Calculated properties

SrAcGaO₄ in I4mm (on the lattice of SrAcAlO4) was studied in PBEsol, where its ε(0) equals 20.
Within PBEsol, CuSnPTe in R3m (on the lattice of CuSnAsTe) is found to have a density of states within about 0.2 eV of the Fermi energy of 0.271 states/eV per atom and a mean carrier speed at the Fermi energy of 4.207 10⁵ m/s.